DFT results

Within DFT (PBE), the delta-AuSn (11-20) surface (d_slab = 8.6 Å) is found to have a work function of 4.15 eV.
Within DFT (r2SCAN), the fcc iridium (001) surface in Fm-3m (d_slab = 11.5 Å) is found to have a work function of 5.64 eV. As measured, it has a work function of 5.67 eV (fcc, single crystal, (001) face).
the tetragonal AgCuAl2 (110) surface in P4mm (d_slab = 9.9 Å) was studied in DFT (r2SCAN), where its work function equals 4.43 eV.
the orthorhombic TaW (010) surface in Cmmm (d_slab = 13.9 Å) was studied in DFT-LDA, where its work function equals 5.00 eV.
Within rev-vdW-DF2, the (001) surface of LiAlSi in P4/nmm (19.9 Å film) is found to have a work function of 3.38 eV.
Within DFT (PBEsol), the orthorhombic ordered CrP0.5As0.5 (100) surface in Pmn21 (d_slab = 4.7 Å) (remark: doubtful) is found to have a work function of 4.77 eV.
the hexagonal RuIr (11-20) surface in P-6m2 (d_slab = 6.8 Å) was studied in DFT (PBEsol), where its work function equals 4.71 eV.
Within DFT (r2SCAN), a (100) film of LaMnAs (about 8 Å thick (on the ordered crystal's own axes), with Y for the outermost La) (remark: doubtful) is found to have a work function of 3.40 eV.
Within DFT (PBEsol), the (101) surface of Cu2Al3 in I4/mmm (5.4 Å film) is found to have a work function of 4.37 eV.
Within vdW-DF, the (110) surface of TiTaGe2Si2 in F222 (6.3 Å film) is found to have a work function of 4.58 eV.
The (010) surface of ZrTiNbN3 in Imm2 (8.9 Å film) was studied in DFT (PBEsol), where its work function equals 2.74 eV.
A (001) film of Fe3Ni2 (~13 Å thick ({100} of the parent tetragonal lattice)) was studied in DFT (PBE), where its work function equals 4.48 eV.
Within DFT-LDA, the orthorhombic Ba2Sn (010) surface in Pnma (d_slab = 8.5 Å) is found to have a work function of 1.74 eV.
A (001) film of AgCu (with a thickness of about 9 Å) was studied in optB86b-vdW, where its work function equals 4.67 eV.
Within DFT (PBE), the tetragonal Ca4P2O (100) surface in I4/mmm (d_slab = 6.8 Å) is found to have a work function of 3.14 eV.
The (010) surface of TiAl2 in Cmmm (18.2 Å film) was studied in revPBE, where its work function equals 3.88 eV.